DFT-PBEsol run on HfZrN (Pmn21), neutral Hf-on-Zr antisite, 24-atom cell finished: density of states within about 0.4 eV of the Fermi level = 0.458 states/eV per atom
DFT-PBEsol run on tetragonal PtRh (P4/mmm) finished: density of states within about 0.4 eV of the Fermi level = 1.559 states/eV per atom, Drude plasma energy (mean over directions) = 9.209 eV, Drude plasma energy (in the basal plane) = 9.065 eV, Drude plasma energy (along c) = 9.490 eV, resistivity times mean free path, ρλ (mean over directions) = 3.218 10⁻¹⁶ Ω m², resistivity times mean free path, ρλ (in the basal plane) = 3.291 10⁻¹⁶ Ω m²
PBE+SOC run on hexagonal C3Mo2Ta (P-6m2) finished: density of states within about 0.4 eV of the Fermi level = 0.398 states/eV per atom
RPBE run on tetragonal LiPdPt6 (P4/mmm), neutral boron at an interstitial site (B_i), simulation box of 32 atoms finished: density of states within about 0.4 eV of the Fermi level = 0.976 states/eV per atom
DFT (LDA) run on trigonal ordered PtSe1.5Te0.5 (P3m1) finished: density of states within about 0.4 eV of the Fermi level = 0.591 states/eV per atom
DFT-PBE run on cubic ordered Sn0.125Ge0.875 (P-43m) finished: density of states within about 0.4 eV of the Fermi level = 0.062 states/eV per atom
rev-vdW-DF2 run on orthorhombic FMnO (Pnma) finished: density of states within about 0.4 eV of the Fermi level = 0.213 states/eV per atom, spin polarisation near the Fermi level = 98.91 %, largest spin moment on one atom = 3.701 μB
DFT-PBEsol run on tetragonal Al5CoW2 (P4/mmm), substitutional cadmium impurity at the aluminum site (CdAl) (next to 8 Al and 4 W), substituted fraction x = 1/20 finished: density of states within about 0.4 eV of the Fermi level = 0.505 states/eV per atom, spin polarisation near the Fermi level = -39.32 %, net spin moment of the cell = 7.209 μB, largest spin moment on one atom = 1.329 μB
DFT-PBE run on hexagonal NW (P6_3mc) finished: density of states within about 0.4 eV of the Fermi level = 0.681 states/eV per atom
DFT-PBEsol run on monoclinic IrMoO5 (Pm) finished: density of states within about 0.4 eV of the Fermi level = 0.311 states/eV per atom
DFT-PBEsol run on trigonal PdSeTe (P3m1), substitutional sulfur impurity at the selenium site (SSe), substituted fraction x = 1/9 finished: density of states within about 0.4 eV of the Fermi level = 0.420 states/eV per atom
DFT-PBEsol run on orthorhombic IrSiTa (Pnma), substitutional platinum impurity at the iridium site (PtIr), substituted fraction x = 1/8 finished: density of states within about 0.4 eV of the Fermi level = 0.330 states/eV per atom
DFT-PBEsol run on hexagonal MoNiP2 (P6_3/mmc), neutral nickel antisite on the molybdenum site (NiMo), simulation box of 32 atoms finished: density of states within about 0.4 eV of the Fermi level = 0.388 states/eV per atom
DFT-PBE run on orthorhombic CuO3Sr2 (Immm) finished: density of states within about 0.4 eV of the Fermi level = 0.133 states/eV per atom
WC run on B2 CoFe (Pm-3m) (remark: doubtful) finished: density of states within about 0.4 eV of the Fermi level = 0.729 states/eV per atom, spin polarisation near the Fermi level = -54.24 %
DFT (LDA) run on tetragonal BaIn4Si3 (P4/mmm), neutral missing silicon atom (VSi) (5-fold site), simulation box of 32 atoms finished: density of states within about 0.4 eV of the Fermi level = 0.476 states/eV per atom
DFT-PBEsol run on tetragonal F2TaTe (P4/mmm) finished: density of states within about 0.4 eV of the Fermi level = 0.539 states/eV per atom
DFT-PBEsol run on orthorhombic Li2Mg (Cmcm), (100)-oriented surface, 9.8 Å slab finished: density of states within about 0.4 eV of the Fermi level = 0.536 states/eV per atom
DFT (r2SCAN) run on hexagonal LaNaNi4Si2 (P-6m2), neutral interstitial sodium (Na_i), simulation box of 32 atoms finished: density of states within about 0.4 eV of the Fermi level = 0.591 states/eV per atom
DFT (r2SCAN) run on CHf2Sn MAX phase, substitutional zirconium impurity at the hafnium site (ZrHf), doped with 6.25% zirconium (remark: doubtful) finished: density of states within about 0.4 eV of the Fermi level = 0.302 states/eV per atom
DFT-PBE run on WC-type NbN (P-6m2), S substituting for N, 1 in 18 finished: density of states within about 0.4 eV of the Fermi level = 0.112 states/eV per atom
DFT-PBE run on tetragonal HfO6RuSr2 (I4/m), substitutional nitrogen impurity at the oxygen site (NO) (6-fold site), doped with 16.7% nitrogen finished: density of states within about 0.4 eV of the Fermi level = 0.349 states/eV per atom, spin polarisation near the Fermi level = 10.21 %, net spin moment of the cell = 2.074 μB, largest spin moment on one atom = 1.186 μB
r²SCAN+rVV10 run on monoclinic GeNiPtSi (P2_1/m) finished: density of states within about 0.4 eV of the Fermi level = 0.352 states/eV per atom
BLYP run on trigonal As2Ga2InSb (P3m1) finished: density of states within about 0.4 eV of the Fermi level = 0.067 states/eV per atom